- free-standing Hf₀.₅Zr₀.₅O₂ slab (parent phase: tetragonal P42/nmc, orientation: (001), cation layers: 6), orientation given in the axes of a 3.6 × 3.6 × 5.2 Å cell, Hf planes alternating with Zr planes, 2 HCl per surface, in-plane cell area 26 Å²: HSE06 on r²SCAN+rVV10 geometries (remark: not checked against measurements; sensitive to the arrangement of H; the k-mesh can miss a band edge) bulk-referenced electron affinity (average of the two surfaces) 4.03 eV
- a free-standing (101) film of 6 cation layers cut from polar orthorhombic (Pmn21) HfO2, indexed on a 3.4 × 5.1 × 3.8 Å cell, with 1 × (F⁻ added on the positive face and O replaced by F on the negative face) per 26 Å² cell: HSE06 on r²SCAN+rVV10 geometries (remark: not checked against measurements; it may have no barrier to the lower form; only metastable; the k-mesh can miss a band edge) bulk-referenced electron affinity (positive polarization face) 2.30 eV, bulk-referenced electron affinity (negative polarization face) 2.20 eV
- freestanding (0001)-oriented α-Ga₂O₃ (corundum structure, R3̄c) film 10 cation layers thick, indices in the a, b, c = 5.0, 5.0, 13.4 Å setting, adsorbate-free: one-shot HSE06 on r²SCAN+rVV10 orbitals and geometries (remark: not checked against measurements; the k-mesh can miss a band edge) bulk-referenced electron affinity (average of the two surfaces) 3.39 eV
- free-standing ZrO₂ slab (parent phase: tetragonal P42/nmc, orientation: (110), cation layers: 6), indexing cell: 3.6 × 3.6 × 5.2 Å, surface substitution: O → 2 Cl, count on each face: 1 per 26 Å² cell: HSE06 on r²SCAN+rVV10 geometries (remark: not checked against measurements; it may have no barrier to the lower form; only metastable; the k-mesh can miss a band edge) E_EA from the bulk CB edge on the high-vacuum-level side of the film 4.06 eV, electron affinity χ of the lower-E_vac face, referenced to the bulk conduction band minimum 4.04 eV
- isolated slab of 6 cation layers cleaved from bulk rutile TiO₂ (P42/mnm) along the (100) plane, 2 by 2 cell, each surface having taken up 8 H₂O for every 54 Å²: r²SCAN+rVV10 (remark: not checked against measurements; some molecules are loosely bound and turn easily; sensitive to the arrangement of H; the k-mesh can miss a band edge) bulk-referenced electron affinity (average of the two surfaces) 4.01 eV
- c-CeO₂(110) (fluorite, Fm-3m, free-standing slab, 5 cation layers), pristine surface: one-shot HSE06 on r²SCAN+rVV10 orbitals and geometries (remark: not checked against measurements; one-shot gaps come out too wide in this compound; the k-mesh can miss a band edge) electron affinity χ (two-surface average) 1.57 eV, calculated band gap E_g (counting any surface states) 4.0 eV
- a free-standing (0001) film of 2 cation layers cut from wurtzite (P63mc) GaN, 2×2 cell, with 3 × (F⁻ added on the positive face and H⁺ added on the negative face) per 35 Å² cell: HSE06 on r²SCAN+rVV10 geometries (remark: not checked against measurements; sensitive to the arrangement of H; the k-mesh can miss a band edge) bulk-referenced electron affinity (positive polarization face) 4.69 eV, bulk-referenced electron affinity (negative polarization face) 1.70 eV